Compound & System & Method & Remark & Fragmentation energy at 0 K [eV] \\
\hline
gas-phase dissociation tBu-dad⁻ → (CH3)2CNCHCHNC(CH3)3⁻ + CH3 & parent molecule: 1,4-di-tert-butyl-1,4-diazabutadiene & ωB97M-V//ωB97X-D3(BJ) & not checked against measurements & 1.86 \\
gas-phase dissociation SnCl3(O2CH)⁺ (rearranged) → SnCl3⁺ + O2CH & - & ωB97M-V//ωB97X-D3(BJ) & not checked against measurements & 1.80 \\
GeF₂(OH)₂⁺ → GeF₂(OH)⁺ + OH (gas phase) & - & ωB97M-V//ωB97X-D3(BJ) & not checked against measurements & 1.62 \\
the gas-phase dissociation Zr(NH2)2(NMe2)⁻ → Zr(NH2)(NMe2) + NH2⁻ & - & ωB97M-V//ωB97X-D3(BJ) & not checked against measurements; a ground state's spin is unsure; spin-contaminated & 3.91 \\
gas-phase dissociation CuH(vtms)⁻ → Cu(vtms) + H⁻ & vtms: vinyltrimethylsilane & ωB97M-V//ωB97X-D3(BJ) & not checked against measurements & 3.24 \\
unimolecular decomposition PdO₂⁻ → O + PdO⁻ in vacuum & - & ωB97M-V//ωB97X-D3(BJ) & not checked against measurements; a ground state's spin is unsure; spin-contaminated & 3.88 \\
gas-phase dissociation CuH(vtms)⁺ (rearranged) → CuH⁺ + SiMe3(vinyl) & vtms: vinyltrimethylsilane & ωB97M-V//ωB97X-D3(BJ) & not checked against measurements & 3.06 \\
gas-phase dissociation VO(OMe)⁻ → V(OMe)⁻ + O & - & ωB97M-V//ωB97X-D3(BJ) & not checked against measurements & 6.84 \\
gas-phase dissociation HfCl3(acac)⁻ → HfCl2(acac)⁻ + Cl & acac: acetylacetonato & ωB97M-V//ωB97X-D3(BJ) & not checked against measurements; a ground state's spin is unsure & 5.30 \\
gas-phase dissociation HiPr-fmd⁺ → (CH3)2CHNCHNH + iPr⁺ & parent molecule: N,N'-diisopropylformamidine & ωB97M-V//ωB97X-D3(BJ) & not checked against measurements & 2.81 \\
gas-phase dissociation Sn(iPr)(NMe2)⁻ → Sn(NMe2)⁻ + iPr & - & ωB97M-V//ωB97X-D3(BJ) & not checked against measurements & 2.00 \\
OsOCl + Cl⁺ dissociation channel of isolated OsOCl₂⁺ & - & ωB97M-V//ωB97X-D3(BJ) & not checked against measurements; includes a large, rough spin-orbit shift & 7.44 \\
the gas-phase dissociation [(InF3)2]⁺ (rearranged) → InF3⁺ + InF3 & - & ωB97M-V//ωB97X-D3(BJ) & not checked against measurements & 3.01 \\
the gas-phase dissociation PHBr⁻ → PH⁻ + Br & - & ωB97M-V//ωB97X-D3(BJ) & not checked against measurements & 3.30 \\
gas-phase dissociation GeF4(OMe2)⁺ (in loosely held pieces) → GeF4 + Me2O⁺ & - & ωB97M-V//ωB97X-D3(BJ) & not checked against measurements & 0.18 \\
gas-phase dissociation RhCp(C2H4)⁻ → Rh(C2H4)⁻ + Cp & - & ωB97M-V//ωB97X-D3(BJ) & not checked against measurements; spin-contaminated & 3.87 \\
the gas-phase dissociation TaF2Cl2⁻ → TaFCl2 + F⁻ & - & ωB97M-V//ωB97X-D3(BJ) & not checked against measurements; a ground state's spin is unsure; spin-contaminated & 4.46 \\
gas-phase dissociation TiF4(py)⁻ (in loosely held pieces) → TiF3(py)⁻ + F & py: pyridine & ωB97M-V//ωB97X-D3(BJ) & not checked against measurements; a ground state's spin is unsure & 5.51 \\
the gas-phase dissociation AsH2(OSiMe3)⁺ → AsH(OSiMe3) + H⁺ & - & ωB97M-V//ωB97X-D3(BJ) & not checked against measurements & 7.55 \\
gas-phase dissociation GaMe(O2CH)⁻ → GaMe + O2CH⁻ & - & ωB97M-V//ωB97X-D3(BJ) & not checked against measurements & 1.31 \\
breakup of the free Si(SiH₃)Cl⁻ ion into separated SiCl and SiH₃⁻ fragments & - & ωB97M-V//ωB97X-D3(BJ) & not checked against measurements & 2.59 \\
gas-phase dissociation Al(iBu)2⁻ → Al(iBu) + iBu⁻ & - & ωB97M-V//ωB97X-D3(BJ) & not checked against measurements & 2.75 \\
breakup of the free C₂F₃Br⁻ ion into separated CFBr and CF₂⁻ fragments & parent molecule: bromotrifluoroethylene & ωB97M-V//ωB97X-D3(BJ) & not checked against measurements & 3.98 \\
gas-phase dissociation Ti(MeCp)I3⁺ (rearranged) → TiI3⁺ + MeCp & - & ωB97M-V//ωB97X-D3(BJ) & not checked against measurements & 3.48 \\
gas-phase dissociation RuH2(CO)4⁺ (rearranged) → RuH2(CO)3 + CO⁺ & - & ωB97M-V//ωB97X-D3(BJ) & not checked against measurements & 7.72 \\
gas-phase dissociation IrCp(CO)(N2)⁻ (in loosely held pieces) → Ir(CO)(N2)⁻ + Cp & - & ωB97M-V//ωB97X-D3(BJ) & not checked against measurements; far from the other functionals & 2.63 \\
loss of F⁻ from gaseous SiF₄⁻ to give SiF₃ & - & ωB97M-V//ωB97X-D3(BJ) & not checked against measurements; the ion is at best metastable & 3.32 \\
BCl(OSiH₃)⁺ + Cl dissociation pathway of isolated BCl₂(OSiH₃)⁺ & - & ωB97M-V//ωB97X-D3(BJ) & not checked against measurements & 0.79 \\
Mg(CF₃) + Cl⁺ dissociation channel of isolated Mg(CF₃)Cl⁺ & - & ωB97M-V//ωB97X-D3(BJ) & not checked against measurements & 7.77 \\
breakup of the free ZnI⁺ molecular ion into atomic zinc and I⁺ & - & ωB97M-V//ωB97X-D3(BJ) & not checked against measurements & 3.02 \\
the gas-phase dissociation Zr(NMe2)(OH)⁻ → Zr(OH)⁻ + NMe2 & - & ωB97M-V//ωB97X-D3(BJ) & not checked against measurements & 3.70 \\
the gas-phase dissociation ZrCl3(NH2)⁺ → ZrCl3 + NH2⁺ & - & ωB97M-V//ωB97X-D3(BJ) & not checked against measurements & 5.57 \\